When the ligand-exchange pathway from TiBr₄ + Zn(C₂H₅)₂ to Ti(C₂H₅)Br₃ + Zn(C₂H₅)Br in the gas phase is calculated with PW6B95-D3(BJ)//ωB97X-D3(BJ) (remark: not checked against measurements), the enthalpy of reaction at 298 K is -30.8 kJ mol⁻¹. When gaseous SiCl(NH2)2 (name: diamidochlorosilicon) is calculated with ωB97M-V without VV10//ωB97X-D3(BJ), the dipole moment is 2.19 D. When a C atom (in C3H10AlN; bonded to 3 H and N; one of 3 alike) of reacted AlH3(NMe3) (split into C3H11AlN (on Ni and Si) and H (on Si)) on NiSi(010) (clean surface, Pnma indexing, b = shortest axis) (coverage = 0.89/nm2) is calculated with PBEsol ΔSCF on r²SCAN+rVV10 geometries (remark: not checked against measurements; the thin slab distorts; the surface is metastable, as it has a lower form; other products may be lower; the hole is probably overscreened in this small cell), the core-level C 1s binding-energy shift (relative to C bonded to 3 H and N in gaseous AlH3(NMe3), after adding the adsorbate-free surface's work function) is -0.52 eV. We ran HSE06 on r²SCAN geometries on an H atom (of a hydroxyl; nearest O at 1.022 and 1.54 Å; its O has Zn at 2.00 Å (which has 5 O), Zn at 2.00 Å (4 O), Zn at 2.02 Å (4 O)) at interstitial H (charge +1; as a hydroxyl; nearest metals Zn at 2.4 Å, Zn at 2.4 Å, Zn at 2.4 Å, Zn at 2.5 Å and Zn at 2.5 Å) in amorphous In-Zn oxide (In:Zn = 1:5) (remark: such values missed their lab check, which had only other elements; a learned potential made the glass) and found that its ²H quadrupole coupling constant C_Q is 0.142 MHz and its asymmetry ηQ of the quadrupole coupling tensor is 0.04. We ran HSE06-D3(BJ)//r²SCAN+rVV10 on the reaction CH3(g) + H* → CH4(g) (abstraction by a radical) at a surface C atom on H-covered 4H-SiC(000-1) (0.98 nm² simulation cell) (remark: r2SCAN+rVV10 missed its lab check on barriers) and found that its barrier height referenced to the adsorbed state is 0.31 eV, its relative energy of the transition state (zero = separated reactants) is 0.17 eV, its activation energy of the reverse reaction starting from the adsorbed products is 0.63 eV and its overall kinetic barrier for reaction and desorption (largest cumulative climb between any state and a later one) is 0.31 eV. When N on Si's site next to interstitial O in diamond cubic Si (space group Fd-3m) (charge -1, C1 symmetry, local vibrational mode: the highest of 4, an asymmetric Si-O-Si stretch) is calculated with r2SCAN meta-GGA, the harmonic frequency ω is 1080 cm⁻¹, the harmonic wavenumber for a supercell of 64 lattice sites with single-k-point sampling is 1085 cm⁻¹ and the harmonic LVM frequency with the defect's ¹⁶O replaced by ¹⁸O is 1031 cm⁻¹. We ran PBEsol on r²SCAN+rVV10 geometries on a β-Ga₂O₃ film (C2/m phase, (100) orientation, free-standing, 6 cation layers) (12.2 × 3.0 × 5.8 Å cell setting, 2×1 lateral supercell, uptake of 2 HCl per 35 Å² of each surface) (remark: not checked against measurements; sensitive to the arrangement of H) and found that its absolute electrostatic potential energy difference between the vacuum regions on either side of the slab is 0.00 eV. We ran HSE06 on r²SCAN geometries on an O atom (of a hydroxyl; neighbours Zn at 2.01 Å (which has 4 O), In at 2.13 Å (6 O), In at 2.63 Å (5 O); H at 0.973 Å; 0.97 Å from the defect) at interstitial H (charge -1; as a hydroxyl; nearest metals In at 2.5 Å, Zn at 2.7 Å, In at 2.7 Å, In at 2.8 Å and In at 3.1 Å) in amorphous In-Ga-Zn oxide (In:Ga:Zn = 3:1:1) (remark: such values missed their lab check; a learned potential made the glass; it may ionize in a larger cell; metals trap two of the electrons, and in HSE06 such forms are almost never as stable as charge +1; includes a lasting rearrangement of the glass) and found that its ¹⁷O quadrupole coupling constant (C_Q) is -6.67 MHz and its asymmetry ηQ of the quadrupole coupling tensor is 0.83. When a t-HfO₂ (101) slab in vacuum (P42/nmc, 6 cation layers) (indexed using lattice constants 3.6 × 3.6 × 5.2 Å, uncoated, 1 V_O and 2 Hf-site La per lateral cell of 45 Å², dopants confined to the outermost cation plane) is calculated with LDA on r²SCAN+rVV10 geometries (remark: not checked against measurements; the doped film is only metastable), the La doping energy ΔE with uptake of La₂O₃ (hexagonal) and release of HfO₂ (monoclinic) is -1.198 eV per La and the ΔE_vac(doped) − ΔE_vac(undoped) with ΔE_vac taken as dopant-side face minus far face is -0.54 eV. When an O atom (bonded to 2 In and 1 Ga at 1.84 to 2.14 Å) (the higher in coupling of 2 such) in a-In-Ga-O (cation ratio In:Ga = 1:1) (non-defective cell, melt-quench realization 2) is calculated with HSE06 on r²SCAN geometries (remark: such values missed their lab check; a learned potential made the glass), the ¹⁷O quadrupole coupling constant (C_Q) is 4.87 MHz. We ran DFT (PBEsol) on the band of the antisymmetric C-H stretch of CH3 bonded to C (2 modes per cell) at the reacting site after the step O-H* + Si(nPr)Cl3 → O-Si(nPr)Cl2* + HCl on α-cristobalite SiO₂(101) slab bearing 4.9 single silanols (≡Si-OH) per square nanometer of surface (slab model with a cell area of 1.6 nm²) (remark: not checked against measurements; the product may have lower forms; rough, from few k-points) and found that its in-plane IR intensity per cell (x + y) is 26 km/mol. We ran HSE06 on r²SCAN+rVV10 geometries on a freestanding (001)-oriented monoclinic ZrO₂ (P21/c) thin film with a thickness of 2 cation layers (2 F in place of one O, substitution density 2 per 27 Å² on each surface) (remark: not checked against measurements; the k-mesh can miss a band edge) and found that its mean IE of the two faces is 10.77 eV, its electron affinity averaged over both surfaces is 4.57 eV and its calculated band gap (counting any surface states) is 6.2 eV. We ran r²SCAN on r²SCAN+rVV10 geometries on reacted thiophene (rearranged) on bare Mo(110) (coverage 0.89 per nm²) (remark: other products may be lower) and found that its surface work function in the presence of the adsorbate is 4.13 eV. We ran r²SCAN-D4/SMD//B3LYP-D4 on Zn-O bond cleavage in Zn(OH)(H₂O)₂-OGa(OH)₂(H₂O) (a cluster model for In, Ga, Zn or Sn oxides such as IGZO or ITO) by HF₂⁻ in aqueous solution (alternative path (not the lowest found) with the incoming ligand adding to the metal first, 3 extra explicit waters, 1 M etchant) (remark: this method missed its lab check; the metal has fewer neighbors than in many solids, so may react far more easily than its film; the metal may hold too few waters; ωB97M-V's barriers on metals are below measured ones; forms with a further bridge, which can be much lower, were left out) and found that its ΔG‡ at 25 °C (maximum rise in G from the reactants or any prior minimum) is 19.3 kJ mol⁻¹. We ran LC-ωPBE-D3(BJ)/SMD//B3LYP-D4 on the aqueous cleavage of the Si-O bond of Si(SiH3)3-OH (a cluster model of silicon) by F⁻ (1 M etchant, 3 more waters treated explicitly, associative channel) (remark: this method missed its lab check; the change with temperature is unreliable) and found that its decadic logarithm of the Eyring–Polanyi rate per bond in s⁻¹ at 80 °C with etchant at 1 mol dm⁻³ is -1.7. We ran r²SCAN+rVV10//rev-vdW-DF2 on PtI4 (space group Pbca) (remark: not checked against measurements) and found that its ΔfG at T = 200 °C, harmonic, referenced to Pt(s) + I2(g) at p(I2) = 1 bar is -0.163 eV per atom, its ΔfG at T = 300 °C, harmonic, referenced to Pt(s) + I2(g) at p(I2) = 1 bar is -0.100 eV per atom and its ΔfG at T = 400 °C, harmonic, referenced to Pt(s) + I2(g) at p(I2) = 1 bar is -0.038 eV per atom. When cyclo[CCHCHCHCHCH](ads) + O(ads) → cyclo[CCCHCHCHCH](ads) + OH(ads) on Ru(10-11) is calculated with rev-vdW-DF2 (remark: not checked against measurements), the ΔEr (each adsorbed species calculated separately) is 0.36 eV. We ran RPBE//rev-vdW-DF2 on the splitting of adsorbed SiBr₂I₂ into adsorbed SiBrI₂ and one bromine adatom on the silicon-terminated (10-11) plane of hexagonal MoSi₂ (remark: the surface itself rearranges; the reactant is unbound in this method, so this means little) and found that its transition-state energy relative to the adsorbed reactant is 0.78 eV. We ran HSE06 hybrid DFT on carbon on the nitrogen site next to a vacant oxygen site in disilicon dinitride oxide (Si₂N₂O) (space group Cmc2₁, orthorhombic) (charge +2, spin 1/2, about C1 symmetry, nucleus: C with 3 Si at 1.80 to 1.81 Å, part of the defect and with the most spin) and found that its ¹³C hyperfine tensor eigenvalue with the smallest absolute value is -6.70 MHz, its ¹³C hyperfine principal value A2 (intermediate in magnitude) is -6.83 MHz, its largest-magnitude principal component of the carbon-13 HFC tensor is 194 MHz and its core-polarization contribution to the ¹³C isotropic hyperfine coupling constant is -75.7 MHz. When a C atom (bonded to 3 H and C; C-C 1.50 Å) of intact adsorbed acetylacetone (enol) on clean (001) face of TiSi₂ in the C54 structure (coverage = 0.64/nm2) is calculated with r²SCAN on r²SCAN+rVV10 geometries (remark: the thin slab distorts; the surface is metastable, as it has a lower form; the hole is probably overscreened in this small cell; a charge-transfer final state, so the main line may lie higher), the Bader charge of C with the core hole (hole charge included) is -1.12 e and the change in adsorbate Bader electron population from the ground state to the core-hole state (overestimates electron transfer) is 0.41. When antipolar orthorhombic (Pbca) Hf0.5Zr0.5O2 (clamped to the polar phase's (111) plane at -3% biaxial strain, in its own lowest orientation, one quasi-random Hf16Zr16O64 cell) is calculated with HSE06 on r²SCAN+rVV10 geometries (remark: not checked against measurements), the relative energy (polar Pca2_1 film = 0) is -20.9 meV per formula unit. We ran harmonic transition-state theory on rev-vdW-DF2 on the loss of one H atom from adsorbed CH₂NH₂ to the Al/Ir-terminated IrAl(110) surface, leaving CHNH₂* and H* (remark: this method missed its lab check on barriers) and found that its log10 k_fwd (s⁻¹) at 200 °C is 7.9, its log10 k_fwd (s⁻¹) at 300 °C is 8.8, its log10 k_fwd (s⁻¹) at 400 °C is 9.3 and its log10 of the reverse reaction rate per site in s⁻¹ at unit coverages and 300 °C is 4.0. When a Cl atom (bonded to Ga of the surface) of reacted SiHCl3 (split into Cl2HSi (on O) and Cl (on Ga)) on amorphous InGaZnO4 with 6.9 OH per nm² (coverage 0.86 per nm²) is calculated with r²SCAN ΔSCF on r²SCAN+rVV10 geometries (remark: its lab check passed, but had no case like this; one small patch, and a learned potential made the glass; the surface is metastable, as it has a lower form; other products may be lower), the BE(Cl 2p3/2) relative to E_vac of the surface prior to adsorption (single-line experimental calibration) is 203.52 eV. We ran DFT (PBEsol) on a rutile cell of 8 TiO₂ formula units in which 1 Al and 1 Ta occupy Ti sites (lowest-energy configuration found, (110) film coherently strained to SnO₂, space group P1) (remark: not checked against measurements; functionals give different space groups; for one orientation of the dopants) and found that its deformation energy vs. the unstressed lattice is 308.7 meV per formula unit, its average in-plane stress (tensile positive) is 18.1 GPa, its in-plane lattice-mismatch strain via basal parameter a (negative if compressive) is 3.85 % and its εin-plane imposed through lattice constant c (tensile strain positive) is 8.90 %.